DFT results

Compound, Space group, System, Method, Remark, Result
C11b Hf₂Cu, -, "(110) surface, 11.0 Å thick film", r²SCAN+rVV10, -, DOS within ~0.2 eV of E_F 0.863 states/eV per atom
rutile HfO₂, -, "(001) surface, 8.0 Å thick film", r2SCAN, -, specific surface energy 2.25 J/m^2
alpha-GeTe, "R3m, #160", "neutral Te vacancy (V_Te), 32-site supercell, μ_Ge at the Ge-rich limit", PBE, -, formation energy E_f 2.11 eV
trigonal Ge₇Si₅, "P3m1, #156", "Bi replacing Si (Bi_Si) (site 4 of 5), substitution level 1/15", HSE03, doubtful, net spin magnetization integrated over the cell 0.990 μB
PtPdTe2Se2, Pm, "neutral Te vacancy (next to 1 Pd and 2 Pt), 24-atom cell, from the pure elements", PBE, doubtful: it includes the strain energy of another functional's geometry, formation energy E_f 1.32 eV
rhombohedral ScInAl₂O₆, "R3, #146", -, HSE06, -, calculated VBM–CBM gap 5.18 eV
trigonal Mo₃CrN₄, "P3̄m1, #164", "In replacing Cr (In_Cr), substitution level 1/4", BLYP, doubtful: it includes the strain energy of another functional's geometry, substitutional energy 3.83 eV
rhombohedral BiFeO3, R3c, "neutral Bi vacancy, 40-atom cell", r²SCAN+rVV10, -, net spin magnetization integrated over the cell 1 μB; largest on-site spin moment 3.734 μB